| crystal | system | theory | remark | result |
|---|---|---|---|---|
| the gas-phase ligand exchange Cu(iPr-amd) + SiH3N(CH3)2 → Cu(N(CH3)2) + SiH3N(C(CH3)(NCH(CH3)2))(CH(CH3)2) | iPr-amd: N,N'-diisopropylacetamidinate | ωB97X-D3(BJ) | - | reacting Cu-N bond length in reactant 1 2.02 Å; MBO of the reacting Cu–N bond in reactant 1 0.97; q_Hirshfeld(Cu) in the first reactant 0.36 e; Si–N interatomic distance for the bond undergoing reaction in the second reactant 1.72 Å; Mayer bond order of the second reactant's reacting silicon–nitrogen bond 1.11; Hirshfeld atomic charge q(Si) in the second reactant 0.34 e |
| transition state of the gas-phase ligand exchange Cu(Me-amd) + AlH3 → CuH + AlH2(Me-amd) | singlet path, step 2 of 2; Me-amd: N,N'-dimethylacetamidinate | ωB97X-D3(BJ) | - | Cu-N bond length (bond that breaks during the reaction) 1.94 Å; Cu-N MBO (bond broken on reaction) 0.39; Al-H bond length (bond that breaks during the reaction) 3.44 Å; Al-H MBO (bond broken on reaction) 0.00; Cu–H distance (bond formed in the reaction) 1.50 Å; MBO of the Cu–H bond that forms in the reaction 0.94 |
| an intermediate of the gas-phase ligand exchange Cu(iPr-amd) + AlCl3 → CuCl + Al(iPr-amd)Cl2 | singlet, with both the old and the new bonds; iPr-amd: N,N'-diisopropylacetamidinate | ωB97X-D3(BJ) | - | Cu-N bond length (bond that breaks during the reaction) 1.92 Å; Cu-N MBO (bond broken on reaction) 0.60; Al-Cl bond length (bond that breaks during the reaction) 2.27 Å; Al-Cl MBO (bond broken on reaction) 0.69; Cu–Cl distance (bond formed in the reaction) 2.21 Å; MBO of the Cu–Cl bond that forms in the reaction 0.62 |
| the reactant complex of the gas-phase protolysis Cu(iPr-amd) + HCOOH → Cu(HCOO) + HiPr-amd | singlet; HiPr-amd: N,N'-diisopropylacetamidine, iPr-amd: N,N'-diisopropylacetamidinate | ωB97X-D3(BJ) | - | Cu-N bond length (bond that breaks during the reaction) 1.84 Å; Cu-N MBO (bond broken on reaction) 0.83; H-O bond length (bond that breaks during the reaction) 0.98 Å; H-O MBO (bond broken on reaction) 0.90; Cu–O distance (bond formed in the reaction) 1.93 Å; MBO of the Cu–O bond that forms in the reaction 0.45 |
| gas-phase ligand exchange Cu(Me-amd) + SiH3N(CH3)2 → Cu(N(CH3)2) + SiH3N(C(CH3)(NCH3))(CH3) | Me-amd: N,N'-dimethylacetamidinate | ωB97X-D3(BJ) | - | reacting Cu-N bond length in reactant 1 2.03 Å; MBO of the reacting Cu–N bond in reactant 1 0.94; q_Hirshfeld(Cu) in the first reactant 0.38 e; Si–N interatomic distance for the bond undergoing reaction in the second reactant 1.72 Å; Mayer bond order of the second reactant's reacting silicon–nitrogen bond 1.11; Hirshfeld atomic charge q(Si) in the second reactant 0.34 e |
| gaseous [Cu(iPr-fmd)]2 | iPr-fmd: N,N'-diisopropylformamidinato | PBE0-D3(BJ) | - | d_Cu-N (central atom-ligand bond) 1.870 Å; intrinsic atomic orbital partial charge on the central copper 0.53 e; central-atom Cu charge from Bader charge analysis 0.53 e; central atom–central atom distance 2.529 Å |
| the gas-phase ligand exchange Cu(Me-amd) + BH3 → CuH + BH2N(C(CH3)(NCH3))(CH3) | Me-amd: N,N'-dimethylacetamidinate | ωB97X-D3(BJ) | - | reacting Cu-N bond length in reactant 1 2.03 Å; MBO of the reacting Cu–N bond in reactant 1 0.94; q_Hirshfeld(Cu) in the first reactant 0.38 e; B–H interatomic distance for the bond undergoing reaction in the second reactant 1.20 Å; Mayer bond order of the second reactant's reacting boron–hydrogen bond 0.98; Hirshfeld atomic charge q(B) in the second reactant 0.18 e |
| the gas-phase protolysis CuCl + (CH3)3CNH2 → Cu((CH3)3CNH) + HCl | - | ωB97X-D3(BJ) | - | Cu–N internuclear separation for the new bond in the first-listed product 1.83 Å; Mayer bond index for the Cu-N bond formed in the first product 0.96; Hirshfeld charge of Cu in the first product 0.35 e; new H–Cl bond length in the second product 1.28 Å; H–Cl Mayer bond order in the second product (new bond) 0.99 |
| gaseous Cu(NH3)⁻ | singlet, anion of: amminecopper | ωB97X-D3(BJ) | the ion is at best metastable | interatomic distance d(Cu-N) 2.277 Å |
| product complex of the gas-phase protolysis Cu(iPr-amd) + HCOOH → Cu(HCOO) + HiPr-amd | singlet; HiPr-amd: N,N'-diisopropylacetamidine, iPr-amd: N,N'-diisopropylacetamidinate | ωB97X-D3(BJ) | - | Cu-N bond length (bond that breaks during the reaction) 1.90 Å; Cu-N MBO (bond broken on reaction) 0.65; H-O bond length (bond that breaks during the reaction) 1.94 Å; H-O MBO (bond broken on reaction) 0.11; Cu–O distance (bond formed in the reaction) 1.89 Å; MBO of the Cu–O bond that forms in the reaction 0.71 |